Simulation summary

lithium hafnium tungsten oxide (Li2HfWO6) (R3)
functional: hybrid DFT (HSE06)
calculated band gap: 4.67 eV

Dy2O2S (P-3m1)
functional: DFT (r2SCAN)
r2SCAN-calculated ε_inf: 4.78

Li5ReO5 (C2/m)
functional: r2SCAN+DMFT at 600 K with no U on the anions, paramagnetic
remark: as a metal, which may be false
energy of the lowest-lying plasmon mode within DMFT (polarisation-averaged or polarised along the best-conducting direction): 1.46 eV

strontium thulium bismuth oxide (Sr2TmBiO6) (P2_1/c), (010) surface plane
functional: DFT (r2SCAN)
surface energy γ: 1.29 J/m²

Hf2Te3 (R-3)
functional: DFT (r2SCAN)
crystal density: 8.74 g/cc
E_compound − E_competing phases: 19 meV/atom
E_coh per atom: 4.81 eV atom⁻¹
density of states at the Fermi level: 0.39 per eV per atom

Ga3LaCaOS6 (P2_1)
functional: r2SCAN+rVV10
G: 32 GPa
elastic modulus: 82 GPa

orthorhombic perovskite TiCaO3
functional: PBEsol, harmonic
minimum PBEsol ω_opt at Γ (< 0 if imaginary): 31 cm^-1
PBEsol wavenumber of the highest mode at q = 0 with no LO-TO correction: 798 cm^-1
minimum phonon wavenumber over wave vectors that double the unit cell (DFT-PBEsol, negative when imaginary): 62 cm^-1
most negative phonon frequency (PBEsol, 0 if no imaginary modes): 0 cm^-1
ω_max (PBEsol phonons): 798 cm^-1
average phonon frequency (PBEsol): 338 cm^-1

Sn2Hg2Sb3P (C2)
functional: r2SCAN+rVV10
remark: without scattering by electrons; metallic, and in good metals electrons carry most of the heat; the lattice part leaves out scattering by electrons, so may be too high
BTE-calculated LTC along the a axis at 300 K using r2SCAN: 0.71 W/m-K
b-axis κ_l at T = 300 K obtained by solving the BTE with the r²SCAN functional: 0.75 W/m-K
c-axis phonon thermal conductivity κ_ph at T = 300 K (Boltzmann transport equation, r²SCAN meta-GGA): 0.74 W/m-K
Tr(κ_L)/3 of the isotopically pure material at 300 K (BTE, r2SCAN functional): 0.72 W/m-K
phonon thermal conductivity κ_ph in the direction where it is highest, from the Boltzmann equation with r2SCAN at 300 K: 0.76 W/m-K

aluminum silicide (Al5Si) (P4/mmm)
functional: DFT (r2SCAN)
magnetization M: 0.00 μ_B/atom

ThRu2Si2 (I4/mmm), (001) surface
functional: DFT (r2SCAN)
surface energy γ: 1.65 J/m²

Cu2HgSiTe3S (Cm)
functional: r2SCAN+rVV10
E_f: -0.20 eV atom⁻¹

magnesium iridium boride (Mg2Ir6B) (Fm-3m), (111) surface plane
functional: DFT (r2SCAN)
surface energy γ: 2.12 J/m²